Computed values

Q: What does LDA give for AlTa₅ (space group C2/m)?
A: The DOS within ~0.2 eV of EF is 0.841 states/eV per atom.

Task: estimate the mTASK result for Bi₄Zn₅Sr (space group P3̄m1).
Answer: DOS within ~0.2 eV of EF 0.184 states/eV per atom

Task: estimate the HSE06 result for Zn2HgSe3 (space group P1) (on the lattice of Zn2HgS3).
Answer: calculated min. direct gap 1.623 eV and hole effective mass (harmonic mean over directions) 0.552 mₑ

Q: What does LDA (VWN) give for Ga₄Ag₃Pt (space group R3)?
A: The DOS within ~0.2 eV of EF is 0.390 states/eV per atom.

Task: estimate the PBEsol result for Mo₃HfN₄ (space group C2/m).
Answer: calculated band-gap energy 0.00 eV

Task: estimate the PBEsol result for CuInTlCl₂Br₂ (space group Cmmm).
Answer: E_form -0.72 eV atom⁻¹

Task: estimate the WC result for HgMg₅S₄Se₂ (space group P3m1) (under biaxial strain of -4.5% in the (112̄0) plane).
Answer: V/N 23.8 A^3/atom

Task: estimate the r2SCAN+rVV10 result for HfCu₂Cs₂Se₄ (space group C222) (remark: doubtful: it includes the strain energy of another functional's geometry).
Answer: E_form -1.17 eV atom⁻¹

Task: estimate the HSE06 result for gahnite (zinc aluminate).
Answer: calculated band-gap energy 5.95 eV

Q: What does HSE06 give for CrZr₆Sb₂ (space group P6̄2m)?
A: The calculated band-gap energy is 0.00 eV.

Q: What does TPSS give for ordered In₀.₅Al₀.₅Te (space group I4/mcm)?
A: The E_form is -0.40 eV atom⁻¹.

Task: estimate the GFN1-xTB (tight binding) result for Al₄InP₄As (space group Imm2) (remark: without LO-TO splitting).
Answer: highest phonon wavenumber at q = 0 (without LO–TO splitting) 404 cm^-1

Task: estimate the mBEEF result for Cr₇Ge (space group Pm3̄) (under biaxial strain of +2% in the (111) plane).
Answer: DOS within ~0.2 eV of EF 0.784 states/eV per atom

Task: estimate the rev-vdW-DF2 result for Re3Ge (space group Pm-3n).
Answer: frequency of the lowest Γ-point optical mode (negative values denote imaginary frequencies) -66.62 cm^-1

Task: estimate the PBEsol result for NiMnSb₂ (space group P3̄m1) (remark: not the ground state).
Answer: single-crystal elastic constant C12 64.93 GPa, single-crystal elastic constant C13 83.51 GPa, single-crystal elastic constant C33 151.3 GPa, single-crystal elastic constant C44 75.52 GPa, highest spin magnetic moment among all atomic sites 2.774 μB and Poisson's ratio (Voigt–Reuss–Hill average) 0.295

Task: estimate the PBEsol result for ZnSc₃ (space group Pm3̄m).
Answer: bulk modulus B 64 GPa

Q: What does PBEsol give for Cu₂Ni₃Co (space group P3̄m1)?
A: The transverse wave speed cT in a polycrystalline solid is 3.092 km/s and the Debye temperature from elastic constants is 467.4 K.

Q: What does PET-OMAD-S (machine-learned potential) give for SnInNb₄C₂ (space group P6̄m2)?
A: The bulk modulus B is 153 GPa.

Task: estimate the r²SCAN result for In₅CuNi₄ (space group P3m1).
Answer: V/N 16.9 A^3/atom

Task: estimate the LDA result for ZnHgCd₂Te₄ (space group Pm).
Answer: V/N 32.0 A^3/atom

Q: What does LDA give for SnSc₃ (space group Pm3̄m)?
A: The DOS within ~0.2 eV of EF is 1.846 states/eV per atom, the mean Fermi velocity ⟨vF⟩ is 1.989 10⁵ m/s, the arithmetic mean of the Voigt and Reuss shear moduli is 37.98 GPa, the Hill-averaged Young's modulus is 97.60 GPa, the single-crystal elastic constant C11 is 110.3 GPa and the single-crystal elastic constant C12 is 58.26 GPa.

Task: estimate the SCAN result for Li₂Pd₃Sr (space group P6/mmm).
Answer: DOS within ~0.2 eV of EF 0.266 states/eV per atom

Task: estimate the GW (G₀W₀@r2SCAN) result for NbBi₂LiSe₆ (space group C2/m) (remark: doubtful).
Answer: calculated min. direct gap 0.831 eV

Task: estimate the PBEsol+DMFT result for Cu₄PtCo₃ (space group P2/m).
Answer: long-time d-shell moment in the paramagnet (maximum over sites) 1.302 μB, largest instantaneous d-shell magnetic moment 1.763 μB and quasiparticle mass enhancement 3.742